First-principles data

DFT-HSE06 predicts that a Si atom (bonded to 2 Si at 2.37 to 2.50 Å and 1 Ge at 2.41 Å; 1.9 Å from the defect's centre; 3.5 Å into the Si0.5Ge0.5 from the interface) at a Si vacancy (charge -1; spin moment 1 μB; 4.9 Å into the Si0.5Ge0.5 from the interface) in a stack of pseudomorphic Si$_{0.5}$Ge$_{0.5}$/Si(001) (remark: one small model of the interface) has a ground-state intrinsic atomic orbital (IAO) charge on the silicon atom of 0.04 e. DFT-HSE06 predicts that a Si atom (bonded to 1 O at 1.62 Å and 3 N at 1.73 to 1.79 Å; bonded to the added O; 3.1 Å into the amorphous Si3N4 from the interface) at interstitial O (charge 0; 2.9 Å into the amorphous Si3N4 from the interface) in a stack of SiO$_{2}$-on-Si$_{3}$N$_{4}$ structure (remark: one small model of the interface; atoms move off their sites) has a ground-state intrinsic atomic orbital (IAO) charge on the silicon atom of 1.56 e.